Simulation summary

When the (100) surface of orthorhombic TiCoSi (Pnma) (film 6.1 angstroms in thickness) is calculated with PBEsol, the density of states within about 0.2 eV of the Fermi energy is 0.895 states/eV per atom.

We ran LDA on trigonal HfMoCN (P3m1) and found that its density of states within about 0.2 eV of the Fermi energy is 0.338 states/eV per atom, its Fermi velocity averaged over the Fermi surface is 3.678 10⁵ m/s, its Hill-averaged shear modulus G_H is 187.0 GPa, its aggregate Young's modulus Y (VRH) is 469.2 GPa, its C11 is 552.8 GPa and its C12 is 215.5 GPa.

When the (010) surface of SrPb (Cmcm) (6.2 Å film) is calculated with r2SCAN, the density of states within about 0.2 eV of the Fermi energy is 0.378 states/eV per atom.

When tetragonal Fe2CoNi (P4/mmm) is calculated with PBE, the density of states within about 0.2 eV of the Fermi energy is 1.197 states/eV per atom, the Fermi velocity averaged over the Fermi surface is 2.748 10⁵ m/s, the spin polarization ratio near the Fermi energy is 10.77 % and the maximum spin magnetic moment on a single atom is 2.232 Bohr magnetons.